Simulation summary

According to DFT-r2SCAN, the strontium vanadium nitride SrVN2 in P2_1/c, No. 14 has a 44 component of the elastic stiffness tensor in Voigt notation of 43.9 GPa, a 55 component of the elastic stiffness tensor in Voigt notation of 53.4 GPa, a 66 component of the elastic stiffness tensor in Voigt notation of 36.6 GPa, a 15 component of the elastic stiffness tensor in Voigt notation of 5.7 GPa, a 25 component of the elastic stiffness tensor in Voigt notation of 5.9 GPa and a 35 component of the elastic stiffness tensor in Voigt notation of -24.3 GPa.

According to DFT-r2SCAN, PdCu2Zn in P4/mmm has a 11 component of the elastic stiffness tensor in Voigt notation of 212 GPa, a 12 component of the elastic stiffness tensor in Voigt notation of 138 GPa, a 13 component of the elastic stiffness tensor in Voigt notation of 132 GPa, a 33 component of the elastic stiffness tensor in Voigt notation of 214 GPa, a 44 component of the elastic stiffness tensor in Voigt notation of 92.6 GPa and a 66 component of the elastic stiffness tensor in Voigt notation of 90.3 GPa.

According to DFT-r2SCAN, intermetallic Ag6Au3In2 in C2/m, No. 12 has a 11 component of the elastic stiffness tensor in Voigt notation of 142 GPa, a 12 component of the elastic stiffness tensor in Voigt notation of 101 GPa, a 13 component of the elastic stiffness tensor in Voigt notation of 82.5 GPa, a 22 component of the elastic stiffness tensor in Voigt notation of 126 GPa, a 23 component of the elastic stiffness tensor in Voigt notation of 97.7 GPa and a 33 component of the elastic stiffness tensor in Voigt notation of 141 GPa.

At the DFT-r2SCAN level, intermetallic Rh3PtIn4 in I4/mmm, No. 139 (remark: elastically unstable) shows a 11 component of the elastic stiffness tensor in Voigt notation of 266 GPa, a 12 component of the elastic stiffness tensor in Voigt notation of 103 GPa, a 13 component of the elastic stiffness tensor in Voigt notation of 135 GPa, a 33 component of the elastic stiffness tensor in Voigt notation of 238 GPa, a 44 component of the elastic stiffness tensor in Voigt notation of 75.0 GPa and a 66 component of the elastic stiffness tensor in Voigt notation of -20.9 GPa.

At the r2SCAN+rVV10 level, the lanthanum yttrium indium nitride La2YInN in P4/mmm, No. 123 shows a 11 component of the elastic stiffness tensor in Voigt notation of 153 GPa, a 12 component of the elastic stiffness tensor in Voigt notation of 29.0 GPa, a 13 component of the elastic stiffness tensor in Voigt notation of 46.6 GPa, a 33 component of the elastic stiffness tensor in Voigt notation of 147 GPa, a 44 component of the elastic stiffness tensor in Voigt notation of 57.4 GPa and a 66 component of the elastic stiffness tensor in Voigt notation of 34.9 GPa.

According to r2SCAN+rVV10, C28H18N4O8Zn2 in P-1, No. 2 has a 44 component of the elastic stiffness tensor in Voigt notation of 7.0 GPa, a 55 component of the elastic stiffness tensor in Voigt notation of 20.1 GPa, a 66 component of the elastic stiffness tensor in Voigt notation of 9.1 GPa, a 14 component of the elastic stiffness tensor in Voigt notation of 4.9 GPa, a 15 component of the elastic stiffness tensor in Voigt notation of 26.2 GPa and a 16 component of the elastic stiffness tensor in Voigt notation of 8.0 GPa.

According to r2SCAN+rVV10, C20H24N2 in P-1, No. 2 has a 11 component of the elastic stiffness tensor in Voigt notation of 14.8 GPa, a 12 component of the elastic stiffness tensor in Voigt notation of 6.2 GPa, a 13 component of the elastic stiffness tensor in Voigt notation of 4.7 GPa, a 22 component of the elastic stiffness tensor in Voigt notation of 24.1 GPa, a 23 component of the elastic stiffness tensor in Voigt notation of 7.5 GPa and a 33 component of the elastic stiffness tensor in Voigt notation of 25.6 GPa.

At the DFT-r2SCAN level, intermetallic La3IrPt in C2/m, No. 12 shows a 46 component of the elastic stiffness tensor in Voigt notation of 4.2 GPa.

According to DFT-r2SCAN, Hf2IrAl3 in R-3m has a 11 component of the elastic stiffness tensor in Voigt notation of 290 GPa, a 12 component of the elastic stiffness tensor in Voigt notation of 90.8 GPa, a 13 component of the elastic stiffness tensor in Voigt notation of 98.4 GPa, a 33 component of the elastic stiffness tensor in Voigt notation of 328 GPa, a 44 component of the elastic stiffness tensor in Voigt notation of 115 GPa and a 14 component of the elastic stiffness tensor in Voigt notation of 5.2 GPa.

At the r2SCAN+U level, Ce2NCl2F in Ibam shows a 44 component of the elastic stiffness tensor in Voigt notation of 28.5 GPa, a 55 component of the elastic stiffness tensor in Voigt notation of 35.3 GPa and a 66 component of the elastic stiffness tensor in Voigt notation of 26.0 GPa.

At the DFT-r2SCAN level, V2Pd9Pt in P4/mmm shows a 11 component of the elastic stiffness tensor in Voigt notation of 245 GPa, a 12 component of the elastic stiffness tensor in Voigt notation of 171 GPa, a 13 component of the elastic stiffness tensor in Voigt notation of 161 GPa, a 33 component of the elastic stiffness tensor in Voigt notation of 245 GPa, a 44 component of the elastic stiffness tensor in Voigt notation of 101 GPa and a 66 component of the elastic stiffness tensor in Voigt notation of 119 GPa.

According to DFT-r2SCAN, the strontium gold phosphide SrAu2P4 in Fddd, No. 70 has a 11 component of the elastic stiffness tensor in Voigt notation of 101 GPa, a 12 component of the elastic stiffness tensor in Voigt notation of 71.1 GPa, a 13 component of the elastic stiffness tensor in Voigt notation of 38.3 GPa, a 22 component of the elastic stiffness tensor in Voigt notation of 76.0 GPa, a 23 component of the elastic stiffness tensor in Voigt notation of 22.1 GPa and a 33 component of the elastic stiffness tensor in Voigt notation of 55.5 GPa.

At the DFT-r2SCAN level, Sr2AgGe2 in C2/m shows a 44 component of the elastic stiffness tensor in Voigt notation of 35.7 GPa, a 55 component of the elastic stiffness tensor in Voigt notation of 28.6 GPa, a 66 component of the elastic stiffness tensor in Voigt notation of 29.4 GPa, a 15 component of the elastic stiffness tensor in Voigt notation of -11.9 GPa, a 25 component of the elastic stiffness tensor in Voigt notation of -1.3 GPa and a 35 component of the elastic stiffness tensor in Voigt notation of -12.2 GPa.

At the r2SCAN+rVV10 level, C2H4AgN3S2 in P2_1/c, No. 14 shows a 46 component of the elastic stiffness tensor in Voigt notation of 3.3 GPa.

At the DFT-r2SCAN level, CuGe2As3 in Cc, No. 9 shows a 46 component of the elastic stiffness tensor in Voigt notation of -10.4 GPa.

According to DFT-r2SCAN, intermetallic WRh2Pd in Pmmn, No. 59 has a 11 component of the elastic stiffness tensor in Voigt notation of 510 GPa, a 12 component of the elastic stiffness tensor in Voigt notation of 190 GPa, a 13 component of the elastic stiffness tensor in Voigt notation of 202 GPa, a 22 component of the elastic stiffness tensor in Voigt notation of 442 GPa, a 23 component of the elastic stiffness tensor in Voigt notation of 209 GPa and a 33 component of the elastic stiffness tensor in Voigt notation of 445 GPa.

At the r2SCAN+rVV10 level, C16H11OCl in P1 shows a 45 component of the elastic stiffness tensor in Voigt notation of -2.6 GPa, a 46 component of the elastic stiffness tensor in Voigt notation of 0.5 GPa and a 56 component of the elastic stiffness tensor in Voigt notation of 0.5 GPa.

According to r2SCAN+U, CUBICON-type Na3VP3O9N has a 11 component of the elastic stiffness tensor in Voigt notation of 78.0 GPa, a 12 component of the elastic stiffness tensor in Voigt notation of 49.0 GPa and a 44 component of the elastic stiffness tensor in Voigt notation of 42.5 GPa.

According to DFT-r2SCAN, K8(H6TeO6)(P8O24)·2H2O in P-1, No. 2 has a 11 component of the elastic stiffness tensor in Voigt notation of 67.7 GPa, a 12 component of the elastic stiffness tensor in Voigt notation of 20.4 GPa, a 13 component of the elastic stiffness tensor in Voigt notation of 20.3 GPa, a 22 component of the elastic stiffness tensor in Voigt notation of 52.6 GPa, a 23 component of the elastic stiffness tensor in Voigt notation of 20.4 GPa and a 33 component of the elastic stiffness tensor in Voigt notation of 33.2 GPa.

At the DFT-r2SCAN level, the zirconium cobalt antimonide Zr6CoSb2 in P-62m, No. 189 shows a 11 component of the elastic stiffness tensor in Voigt notation of 215 GPa, a 12 component of the elastic stiffness tensor in Voigt notation of 85.0 GPa, a 13 component of the elastic stiffness tensor in Voigt notation of 77.1 GPa, a 33 component of the elastic stiffness tensor in Voigt notation of 192 GPa and a 44 component of the elastic stiffness tensor in Voigt notation of 81.4 GPa.

According to r2SCAN+U, CrV(P2O7)2 in P1, No. 1 has a 11 component of the elastic stiffness tensor in Voigt notation of 167 GPa, a 12 component of the elastic stiffness tensor in Voigt notation of 55.5 GPa, a 13 component of the elastic stiffness tensor in Voigt notation of 39.3 GPa, a 22 component of the elastic stiffness tensor in Voigt notation of 130 GPa, a 23 component of the elastic stiffness tensor in Voigt notation of 71.0 GPa and a 33 component of the elastic stiffness tensor in Voigt notation of 113 GPa.

According to DFT-r2SCAN, intermetallic Ba2Ag4Ga3Sn in P-4m2, No. 115 has a 11 component of the elastic stiffness tensor in Voigt notation of 89.4 GPa, a 12 component of the elastic stiffness tensor in Voigt notation of 22.2 GPa, a 13 component of the elastic stiffness tensor in Voigt notation of 50.6 GPa, a 33 component of the elastic stiffness tensor in Voigt notation of 71.3 GPa, a 44 component of the elastic stiffness tensor in Voigt notation of 20.5 GPa and a 66 component of the elastic stiffness tensor in Voigt notation of 11.6 GPa.

According to DFT-r2SCAN, the strontium palladium silicide Sr2Pd2Si in Fdd2, No. 43 has a 44 component of the elastic stiffness tensor in Voigt notation of 23.0 GPa, a 55 component of the elastic stiffness tensor in Voigt notation of 26.0 GPa and a 66 component of the elastic stiffness tensor in Voigt notation of 35.5 GPa.

According to r2SCAN+U, the manganese rhodium titanium oxide MnRhTiO6 in P-31c, No. 163 has a 11 component of the elastic stiffness tensor in Voigt notation of 380 GPa, a 12 component of the elastic stiffness tensor in Voigt notation of 149 GPa, a 13 component of the elastic stiffness tensor in Voigt notation of 155 GPa, a 33 component of the elastic stiffness tensor in Voigt notation of 295 GPa, a 44 component of the elastic stiffness tensor in Voigt notation of 157 GPa and a 15 component of the elastic stiffness tensor in Voigt notation of -20.1 GPa.